* ZB gallium arsenide, oxygen–boron complex (O(As)–B(Ga)), charge 0, spin 1/2, about C3v symmetry, nucleus: Ga with 4 As at 2.45 to 2.46 Å, 6.51 Å from the atom with the most spin, mean of 3 alike: DFT-HSE06 (remark: this charge is never the stable one; the isotropic part lacks core polarization) isotropic ⁶⁹Ga hyperfine coupling a 22.2 MHz, axial ⁶⁹Ga hyperfine coupling b (A∥ = a + 2b) 0.53 MHz
* β-gallium oxide, bromine replacing oxygen (Br(O)), charge +2, spin 1/2, on the O site with 3 Ga at a mean 1.91 Å, about C1 symmetry, nucleus: Ga with 4 O at 1.80 to 1.93 Å, 1.93 Å from the atom with the most spin: DFT-HSE06 (remark: this charge is never the stable one; the isotropic part lacks core polarization) isotropic ⁶⁹Ga hyperfine coupling a -50.4 MHz, axial ⁶⁹Ga hyperfine coupling b (A∥ = a + 2b) -1.56 MHz
* hexagonal gallium nitride, phosphorus–iron complex (P(N)–Fe(Ga)), charge 0, spin 5/2, about C3v symmetry, nucleus: Ga with 3 N at 1.93 to 1.94 Å and 1 P at 2.22 Å, 3.69 Å from the atom with the most spin, mean of 3 alike: DFT-HSE06 (remark: the isotropic part lacks core polarization) isotropic ⁶⁹Ga hyperfine coupling a 4.76 MHz, axial ⁶⁹Ga hyperfine coupling b (A∥ = a + 2b) 1.32 MHz
* zinc blende gallium phosphide (space group F4̄3m), vacancy–tellurium complex (V(Ga)–Te(P)), charge -1, spin 1/2, about Cs symmetry, nucleus: Ga with 4 P at 2.35 to 2.38 Å, 2.35 Å from the atom with the most spin: PBEsol on HSE06 geometries (remark: the isotropic part lacks core polarization) isotropic ⁶⁹Ga hyperfine coupling a -30.4 MHz, axial ⁶⁹Ga hyperfine coupling b (A∥ = a + 2b) -0.85 MHz